Computed values

When AgCu2Al2 (Cm) is calculated with hybrid DFT (HSE06), the near-Fermi-level density of states (DOS, window half-width ≈ 0.2 eV) is 0.155 states/eV per atom.
We ran DFT (r2SCAN) on Cd2Mg2STeSe2 (Amm2) and found that its effective mass of electrons is 0.18 m₀.
When Zn5Se4Te (I-4m2) (+2% biaxial (100) strain at constant perpendicular cell length) is calculated with r²SCAN+D4, the calculated smallest direct gap is 1.369 eV.
We ran GW (G0W0 from HSE06) on Al2PSb (Cm) and found that its calculated band gap is 1.71 eV.
When PoAlGaS4 (I-4) is calculated with rVV10+SOC, the Voigt–Reuss–Hill shear modulus is 18.61 GPa, the Hill-averaged Young's modulus is 44.29 GPa, the max. Γ phonon freq. (computed cell) is 444.2 cm-1, the ΔE_mix vs. I4/m PoAl2S4 and I4/m PoGa2S4 is 2.276 meV/atom, the Poisson's ratio (Voigt–Reuss–Hill average) is 0.190 and the isotropic aggregate VP is 3.429 km s⁻¹.
We ran DFT (LDA) on Sc3Al2N5 (I4/mmm) and found that its E_f is -1.90 eV/atom.
When Rb2AuBi (Cmcm) is calculated with DFT-PBEsol, the effective mass of electrons is 0.20 m₀.
We ran PET-OMat-S (machine-learned potential) on InGa3S2Te4 (P1) and found that its E_f is -0.42 eV/atom.
We ran DFT-PBEsol on Ti4MoIr3 (I4/mmm) and found that its electrical resistivity at 300 K is 27.3 micro-ohm cm.
When TaNb5Si4 (P4/m) is calculated with DFT (r2SCAN), the cell volume per atom is 15.8 Å³/atom.
When SnSi3Ge6 (Cm) (pressure: 2 GPa) is calculated with hybrid DFT (HSE06), the wavenumber of the lowest-lying optical phonon at the Brillouin zone centre (negative if imaginary) is 70.57 cm-1.
When Mg3CdSSeTe2 (Cm) (pressure: 1 GPa) is calculated with DFT (r2SCAN), the wavenumber of the lowest-lying optical phonon at the Brillouin zone centre (negative if imaginary) is 55.83 cm-1, the mean electronic dielectric constant ε∞ is 5.043 and the direction-averaged n(0) is 2.246.
We ran PET-OMAD-S (machine-learned potential) on CdZnS2 (I-42d) and found that its E_f is -0.73 eV/atom.
We ran DFT (LDA) on lithium indium sulfide (LiInS2) (P3m1) and found that its effective mass of electrons is 0.55 m₀.
We ran MACE-MPA-0 (machine-learned potential) on Hf3TaCN3 (Pmmm) and found that its cell volume per atom is 11.6 Å³/atom.
We ran mBEEF on V2NiSi2 (Immm) (remark: doubtful: it includes the strain energy of another functional's geometry) and found that its E_f is -0.48 eV/atom.
When Pt3Ni2Cu (P4/mmm) is calculated with PBEsol+SOC, the magnetic moment is 0.30 μ_B/atom.
When Zr2CuAs4 (P-4m2) is calculated with HISS (remark: without LO-TO splitting), the highest optical phonon frequency at Γ is 236 cm-1.
When SiGe (P21) is calculated with GFN1-xTB (tight binding), the cell volume per atom is 21.3 Å³/atom.
When IrRhZnAl (F-43m) (-1.6% isotropic strain within the (110) plane) is calculated with PBEsol+DMFT, the maximum long-time d-shell magnetic moment in the paramagnetic phase is 0.000 μB, the instantaneous d-shell moment (maximum over sites) is 1.096 μB and the quasiparticle mass enhancement factor m*/mb is 1.041.
When SO2 (Ama2) is calculated with HSE12, the calculated band gap is 6.38 eV.
We ran DFT (r2SCAN) on wurtzite aluminum nitride (-2% uniaxial strain parallel to [0001]) and found that its strain averaged over the two transverse directions is 0.417 %.
We ran DFT-PBEsol on c-titanium(IV) sulfide (shear strain of +6.75% between the [110] and [001] directions) (remark: without LO-TO splitting) and found that its highest optical phonon frequency at Γ is 389 cm-1.
When Ba2EuCaMg2 (I4/mmm) is calculated with DFT-PBEsol (remark: not the ground state), the B0 is 16 GPa.